Calculated properties

F5 Mn1 Tl2 in P4/mmm, #123; r2SCAN+U; E_f: -2.40 eV/atom
Sc2 Zr1 in C2/m, #12; r2SCAN; E_f: 0.00 eV/atom
Y4Te3Se2S2 in C2/m; r2SCAN+rVV10; E_f: -1.91 eV/atom
Bi2CmO4Br in P4/mmm; r2SCAN; E_f: -2.06 eV/atom
SrCuScSe3 in P21/m; r2SCAN; E_f: -1.69 eV/atom
BaLa2RuO7 in P21/c; r2SCAN; E_f: -2.71 eV/atom
Mn3Pt4Zn in Pmmm; r2SCAN; E_f: -0.72 eV/atom
Ca2 Mn1 N3 in P-1, #2; r2SCAN; E_f: -0.98 eV/atom